First-principles data

crystal; symmetry; system; theory; remark; result
amorphous InGaZnO_x (In/Ga/Zn molar ratio 4/2/3); -; "O atom (bonded to 1 In and 3 Zn; 2.84 Å from the defect) at an O vacancy holding one H (charge -1; as H on metal; the missing O was bonded to 1 In, 1 Ga and 1 Zn; nearest metals Ga at 1.4 Å, In at 1.8 Å, Zn at 2.2 Å, In at 3.2 Å and Zn at 3.3 Å)"; r²SCAN; "such values missed their lab check; a learned potential made the glass; it may ionize in a larger cell; metals trap two of the electrons, and in HSE06 such forms are almost never as stable as charge +1"; "¹⁷O C_Q -1.46 MHz; ηQ 0.78"
antipolar Pbca phase of ZrO2 with Mn substituted on 3.12% of the cation sites and 1.56% of the O sites vacant for charge compensation; -; stress-free, one quasi-random Zr31MnO63 cell; r2SCAN+rVV10; -; "cell volume per cation 33.69 Å^3; total magnetization of the cell, spin only, initialized ferromagnetically 5 μ_B"
non-crystalline SiO2 carrying 4.1 OH per nm² of surface; -; "N atom (in C6H20AlN3; bonded to H, 2 C and Al) of reacted Al(NMe2)3 (turned into C6H20AlN3 (with H2 from the slab, on O)), coverage 0.69 per nm²"; HSE06 ΔSCF on r2SCAN+rVV10 geometries; "not checked against measurements; one small patch, and a learned potential made the glass; the surface is metastable, as it has a lower form; other products may be lower"; N 1s core-level shift (CLS) with respect to nitrogen bonded to 2 C and one Al in the free tris(dimethylamido)aluminium molecule 3.36 eV
α-gallium nitride; -; interstitial Co, charge +2, spin 3/2, about C3v symmetry, nucleus: N with 4 Ga at 1.98 to 2.00 Å, 2.41 Å from the atom with the most spin, mean of 3 alike; HSE06; -; "¹⁴N Fermi contact hyperfine constant 4.74 MHz; axial part b of the ¹⁴N hyperfine interaction (A∥ = a_iso + 2b) 1.14 MHz; ¹⁴N quadrupole coupling constant e²qQ/h -0.65 MHz; quadrupolar asymmetry parameter ηQ 0.01; atomic spin population (Voronoi partitioning) 0.047 electrons; s-orbital spin population in the atom's PAW sphere 0.005 electrons"
0.5 ML O(3-fold hollow)/Mo(110)-(2×1); -; "Hf atom (in C9H17HfN2; bonded to 2 N and 5 C, and to 2 O of the surface) of reacted HfCp(NMe2)3 (split into C9H17HfN2 (on Mo and O) and C2H6N (on Mo)), coverage 0.89 per nm²"; RPBE ΔSCF on r2SCAN+rVV10 geometries; "not checked against measurements; other products may be lower; less sure for a transition metal in a compound"; core-level Hf 4f7/2 binding-energy shift (relative to Hf bonded to 3 N and 5 C in gaseous HfCp(NMe2)3, after adding the adsorbate-free surface's work function) 0.53 eV
fluorinated rutile SnO2(110), with 4.7 terminal F and 4.7 bridging F per nm²; -; etch step *SnF + *O + HF(g) + HF(g) → *SnF-F + *O-H + HF(g) (HF splitting its H-F bond over SnF and O, with a second HF as the proton's relay), 1.29 nm² cell; HSE06-D3(BJ)//r2SCAN+rVV10; "not checked against measurements; a higher saddle may lie on the way; other bonds change too; sensitive to the slab's thickness; the product isn't quite the equation's; the saddle covers only a later part of the step; the saddle covers only part of the step"; Ea,rev (from adsorbed products) 0.16 eV
clean bixbyite In2O3(111); -; ligand transfer O* + SOCl2 → O-SOCl* + Cl*, which hands Cl to a top In atom (originally bonded to 5 O), 1.78 nm² cell; ωB97M-V//r2SCAN+rVV10; not checked against measurements; reactant adsorption energy before reaction (negative means binding) -1.04 eV
antipolar Pbca phase of HfO2 with Ba substituted on 3.12% of the cation sites and 1.56% of the O sites vacant for charge compensation; -; clamped to the polar phase's (001) plane at -1% biaxial strain, in its own lowest orientation, one quasi-random Hf31BaO63 cell; r2SCAN+rVV10; -; "effective coordination number of barium 7.1; average bond length of Ba 2.600 Å; effective coordination number of hafnium 6.7; average bond length of Hf 2.124 Å; effective coordination number of oxygen 3.3; average bond length of O 2.123 Å"
transition state 1 of the Si(OSiH3)F2-OSiH3 + H2F3⁻ reaction in water (Si–O scission, cluster model of SiO2); -; "3 further explicit waters, etchant at 1 mol/L, associative path; at this point: Si-F forms and H transfer"; B3LYP-D4/C-PCM; -; "Si–O distance to the leaving group 1.608 Å; modulus of the imaginary frequency ωi 163 cm^-1; incipient Si–F bond length 2.378 Å; entering group–reaction centre–leaving group angle 80 degrees"
C (carbon); Fd-3m; substitutional Mo dopant, charge -1, 1 unpaired electron, no free-carrier scattering, 1e20 defects/cm³; r2SCAN + T-matrix and Boltzmann transport; "this method missed its lab check on dopants that give free carriers; leaves out scattering by the defect's spin or reorientation; rough, as its electronic state depends on the k-points; the force constants are rough"; "drop in κ_lat at T = 300 K 80 %; additional thermal resistivity at 300 K 1.8 m K/kW"
periclase (magnesium oxide); -; B-H pair (B_Mg–H_i), charge +2, Cs symmetry, local vibrational mode: the 4th highest of 7, a bend or wag of H across its bond to O; r²SCAN; -; change in harmonic wavenumber when the defect's boron-11 atom is replaced by boron-10 2.5 cm^-1
two-atom system of uncharged S and Rh in free space; -; lowest electronic state found, head-on collision, by centre-of-mass energy; scalar-relativistic LDA; not checked against measurements; "closest-approach distance at 1000 eV 0.546 Å; closest-approach distance at 3000 eV 0.374 Å"
H_i defect in amorphous In-Zn oxide, cation ratio In:Zn = 5:1; -; 174-atom sample no. 5; DD-PBE0; "a learned potential made the glass; the activation energy is too high, to judge by measurements"; long-range Em from the lowest-energy site in the +1 charge state 1.43 eV
Si2N2O (disilicon dinitride oxide); Cmc21; Ni on the Si site, in its lowest form at each charge; r²SCAN; "the spin is unsure; not checked against measurements"; "(0/−1) charge transition level above the VBM 0.83 eV; pressure coefficient of ε(0/-1) − EV 20 meV/GPa; pressure coefficient of the (0/-1) transition level relative to the conduction band, as depth below the CBM 46 meV/GPa"
bilayer of α-In2Se3 (fourfold side down) in AbBcA CbBaC stacking; -; sites lettered from the bottom, anions in capitals; LDA; "not checked against measurements; rough, as the gap is nearly or fully closed; a layer's own planes slip at some shifts, so it may keep its form only by symmetry"; "energy relative to AbBcA BaAcB stacking -1.40 meV per unit cell; vdW gap d_vdW (atomic plane to atomic plane) 2.832 Å; ΔV (top vacuum − bottom vacuum) -2111.1 mV; rigid-layer shear (C) mode frequency 13.7 cm^-1; wavenumber of the rigid-layer breathing mode 23.2 cm^-1"
gaseous Ru(acac)(CO); -; name: (acetylacetonato)(carbonyl)ruthenium; ωB97M-V//ωB97X-D3(BJ); not checked against measurements; "vertical ionization potential 7.53 eV; ionization energy (adiabatic) 7.11 eV"
oxygen vacancy complexed with 2 H in the vicinity of the interface of amorphous Al2O3 with bixbyite-type In2O3(001); -; 1.2 Å into the amorphous Al2O3 from interface 1; r²SCAN; "one site in one model; the passivant doesn't stay bonded at the defect; its depth differs with its charge; this method missed its lab check"; "O–H separation at charge state +4 0.996 Å; harmonic O–H stretching wavenumber in charge state +4 3119 cm^-1; anharmonic O-H stretch vibration wavenumber, q = +4 2773 cm^-1; harmonic O–deuterium stretch wavenumber, q = +4 2270 cm^-1; anharmonic ν(O-D), q = +4 2090 cm^-1"
amorphous In-Ga-Zn oxide (In:Ga:Zn = 2:1:1); -; "Ga atom (bonded to 4 O; 2.68 Å from the defect) at an O vacancy holding one H (charge -1; as H on metal; the missing O was bonded to 1 In and 2 Ga; nearest metals Ga at 1.8 Å, In at 2.1 Å, Ga at 2.7 Å, In at 3.2 Å and Zn at 3.3 Å)"; HSE06 on r2SCAN geometries; "such values missed their lab check; a learned potential made the glass; it may ionize in a larger cell; metals trap two of the electrons, and in HSE06 such forms are almost never as stable as charge +1; includes a lasting rearrangement of the glass"; C_Q (e²qQ/h) of ⁷¹Ga 24.8 MHz
gas-phase reaction WF6(OMe2) → WF6 + Me2O; -; -; CCSD(T)//PBE0-D3(BJ); a ligand is only loosely held; enthalpy of bond dissociation at 298 K 10.2 kJ mol⁻¹
reaction AlH2(iPr-amd)* → AlH(iPr-amd)* + H* on Cu(111); -; iPr-amd: N,N'-diisopropylacetamidinate; rev-vdW-DF2; -; "length of the breaking Al-H bond in the transition state 1.97 Å; magnitude of the TS imaginary frequency with the slab atoms held fixed 149 cm^-1; net Bader charge on the adsorbate in the activated complex 0.43 e; ZPE correction to the forward barrier -0.05 eV"
amorphous In-Zn-O with In:Zn = 1:3; -; "Zn atom (bonded to 4 O; 2.54 Å from the defect) at interstitial H (charge -1; as a hydroxyl; nearest metals Zn at 2.3 Å, Zn at 2.4 Å, Zn at 2.5 Å, Zn at 2.7 Å and Zn at 2.9 Å)"; LAK on r2SCAN geometries; "such values missed their lab check; a learned potential made the glass; it may ionize in a larger cell; metals trap two of the electrons, and in HSE06 such forms are almost never as stable as charge +1; includes a lasting rearrangement of the glass"; electric quadrupole interaction constant C_Q(⁶⁷Zn) -20.3 MHz
Si(100)-(2×1):H with one H per dimer atom; -; SiH3Cl adsorbed, 1.18 nm² cell; transition-state theory on optB88-vdW//r2SCAN+rVV10; not checked against measurements; log10 of the first-order rate constant for molecular desorption in s⁻¹ at 150 °C 12.5
silylation channel of the gas-phase GeCl4 + Si2H6 reaction leading to GeCl3SiH3 + SiH3Cl; -; -; transition-state theory with Eckart tunneling on PW6B95-D3(BJ)//ωB97X-D3(BJ); not checked against measurements; "log10 k_HPL at 100 °C (k in cm³/molecule/s) -42.7; log10 k_HPL at 200 °C (k in cm³/molecule/s) -36.7; log10 k_HPL at 300 °C (k in cm³/molecule/s) -32.7; log10 k_HPL at 400 °C (k in cm³/molecule/s) -29.8"
thermal ALD of Ru on Ru(10-15) using (ethylbenzene)(1,3-cyclohexadiene)Ru(0) followed by HCOOH; -; doses: 10 Pa for 2 s then 100 Pa for 10 s, with 5 s purges, PhEt: ethylbenzene, chd: 1,3-cyclohexadiene; a mean-field microkinetic model on RPBE//rev-vdW-DF2 (worse than guessing on published processes); "this model missed its lab check; every site acts as a step edge in the model; the precursor already loosens a ligand as it lands; the model has no sink for the precursor's carbon, so any that stays limits growth; self-limited growth"; net Ru growth per cycle at 200 °C 2.4 atoms/nm²